Computed values

At the PBEsol ΔSCF on r2SCAN+rVV10 geometries level, a surface Al atom (bonded to 4 O; 3.0 Å below the adsorbate-free surface's top heavy atom) beside reacted Hf(NEtMe)4 (turned into C12H33HfN4 (with H from the slab, on O)) on amorphous Al$_{2}$O$_{3}$ surface with OH at an areal density of 7.2 nm⁻² (adsorbed at a surface density of 0.45 × 10¹⁴ per cm²) (remark: its lab check passed, but had no case like this; one small patch, and a learned potential made the glass; the surface is metastable, as it has a lower form; other products may be lower) shows a core-level Al 2p3/2 binding-energy shift (relative to the substrate's own line) of 0.15 eV. At the PBEsol ΔSCF on r2SCAN+rVV10 geometries level, a surface Al atom (bonded to 6 Ru and 3 Al, and to F of the adsorbate; 0.1 Å above the adsorbate-free surface's top heavy atom) beside adsorbed atomic F on bare RuAl(110) (coverage 1.00 per nm²) (remark: its lab check passed, but had no case like this) shows a core-level Al 2p3/2 binding-energy shift (relative to the substrate's own line) of 0.67 eV. At the HSE06 ΔSCF on r2SCAN+rVV10 geometries level, an Al atom (bonded to H and 3 Cl) of intact adsorbed AlCl3 on hydrogen-passivated Si$_{0.5}$Ge$_{0.5}$(100)-2×1 surface (one H on each dimer atom) (adsorbed at a surface density of 0.82 × 10¹⁴ per cm²) (remark: not checked against measurements; one random arrangement of the alloy) shows a core-level Al 2p3/2 binding-energy shift (relative to Al bonded to 3 Cl in gaseous AlCl3) of -3.01 eV. According to r2SCAN ΔSCF on r2SCAN+rVV10 geometries, an Al atom (in C4H10Al; bonded to 2 C, and to Cl of the surface) of reacted AlEt3 (split into C4H10AlCl (with Cl from the slab, with no bond to the surface) and C2H5 (on Si)) on Si(100)-(2×1), with one Cl on each dimer atom (coverage 0.85 per nm²) (remark: not checked against measurements; other products may be lower) has a core-level Al 2p3/2 binding-energy shift (relative to Al bonded to 3 C in gaseous AlEt3) of -0.12 eV, an initial-state part of the Al 2p3/2 shift (relative to Al bonded to 3 C in gaseous AlEt3) of 1.07 eV and a final-state (screening) part of the Al 2p3/2 shift (relative to Al bonded to 3 C in gaseous AlEt3) of -1.19 eV. According to PBEsol ΔSCF on r2SCAN+rVV10 geometries, a surface Al atom (bonded to 6 Ni and 2 Al, and to F of the adsorbate; 0.2 Å above the adsorbate-free surface's top heavy atom) beside reacted CF3 (split into CF2 (on Ni) and F (on Al)) on bare NiAl(110) (coverage 1.08 per nm²) (remark: its lab check passed, but had no case like this; other products may be lower) has a core-level Al 2p3/2 binding-energy shift (relative to the substrate's own line) of 0.34 eV. At the PBEsol ΔSCF on r2SCAN+rVV10 geometries level, an Al atom (bonded to 3 C, and to N of the surface) of intact adsorbed AlMe3 on clean TiN(100) (adsorbed at a surface density of 0.86 × 10¹⁴ per cm²) (remark: not checked against measurements) shows a core-level Al 2p3/2 binding-energy shift (relative to Al bonded to 3 C in gaseous AlMe3, after adding the adsorbate-free surface's work function) of -3.16 eV. According to PBEsol ΔSCF on r2SCAN+rVV10 geometries, a surface Al atom (bonded to 3 N, and to N of the adsorbate; level with the adsorbate-free surface's top heavy atom; one of 2 alike) beside intact adsorbed SiH(NMe2)3 on clean AlN(10-10) (adsorbed at a surface density of 1.08 × 10¹⁴ per cm²) (remark: its lab check passed, but had no case like this; at best metastable, as a reacted form is lower) has a core-level Al 2p3/2 binding-energy shift (relative to the substrate's own line) of 0.38 eV. According to r2SCAN ΔSCF on r2SCAN+rVV10 geometries, an Al atom (bonded to 2 C and Cl, and to O of the surface) of intact adsorbed AlMe2Cl on Ru(0001)-p(2×2)-O (θ = 1/4, hcp sites) (adsorbed at a surface density of 0.99 × 10¹⁴ per cm²) (remark: not checked against measurements) has a core-level Al 2p3/2 binding-energy shift (relative to Al bonded to 2 C and Cl in gaseous AlMe2Cl, after adding the adsorbate-free surface's work function) of -2.37 eV, an initial-state part of the Al 2p3/2 shift (relative to Al bonded to 2 C and Cl in gaseous AlMe2Cl, after adding the adsorbate-free surface's work function) of -0.33 eV and a final-state (screening) part of the Al 2p3/2 shift (relative to Al bonded to 2 C and Cl in gaseous AlMe2Cl, after adding the adsorbate-free surface's work function) of -2.04 eV. At the RPBE ΔSCF on r2SCAN+rVV10 geometries level, an Al atom (bonded to 2 C and Cl) of gaseous chlorodimethylaluminium (AlMe2Cl) (in the isolated-molecule limit) (remark: its lab check passed, but lacked some of these elements) shows a core-level Al 2p3/2 binding-energy shift (relative to Al bonded to 3 Cl in gaseous AlCl3) of -2.05 eV. According to r2SCAN ΔSCF on r2SCAN+rVV10 geometries, an Al atom (bonded to 2 C and Cl, and to Co of the surface) of intact adsorbed AlMe2Cl on CoSi$_{2}$(111) without adsorbates, its outer trilayer consisting of one Co plane between two Si planes (adsorbed at a surface density of 0.91 × 10¹⁴ per cm²) (remark: not checked against measurements; at best metastable, as a reacted form is lower) has a core-level Al 2p3/2 binding-energy shift (relative to Al bonded to 2 C and Cl in gaseous AlMe2Cl, after adding the adsorbate-free surface's work function) of -2.69 eV, an initial-state part of the Al 2p3/2 shift (relative to Al bonded to 2 C and Cl in gaseous AlMe2Cl, after adding the adsorbate-free surface's work function) of 0.05 eV and a final-state (screening) part of the Al 2p3/2 shift (relative to Al bonded to 2 C and Cl in gaseous AlMe2Cl, after adding the adsorbate-free surface's work function) of -2.74 eV. At the HSE06 ΔSCF on r2SCAN+rVV10 geometries level, an Al atom (in C2H6Al; bonded to 2 C, and to 2 O of the surface) of the adsorbed product of the step O-SiMe3* + AlMe3 → O-AlMe2* + SiMe4 (earlier: SiMe3(NMe2) binds at O-H and loses NMe2 as HNMe2) on hydroxylated α-cristobalite SiO$_{2}$(101) (single silanols, 4.9 OH/nm²) (adsorbed at a surface density of 0.61 × 10¹⁴ per cm²) (remark: not checked against measurements; the product may have lower forms) shows a core-level Al 2p3/2 binding-energy shift (relative to Al bonded to 3 C in gaseous AlMe3) of -0.27 eV. According to r2SCAN ΔSCF on r2SCAN+rVV10 geometries, an Al atom (in CH3Al; bonded to C, and to 3 Ir of the surface) of reacted AlHMe2 (split into CH3Al (on Ir), H (on Ir) and CH3 (on Ir)) on bare Ir(111) (coverage 0.98 per nm²) (remark: not checked against measurements; other products may be lower) has a core-level Al 2p3/2 binding-energy shift (relative to Al bonded to H and 2 C in gaseous AlHMe2, after adding the adsorbate-free surface's work function) of -1.90 eV, an initial-state part of the Al 2p3/2 shift (relative to Al bonded to H and 2 C in gaseous AlHMe2, after adding the adsorbate-free surface's work function) of 1.47 eV and a final-state (screening) part of the Al 2p3/2 shift (relative to Al bonded to H and 2 C in gaseous AlHMe2, after adding the adsorbate-free surface's work function) of -3.37 eV.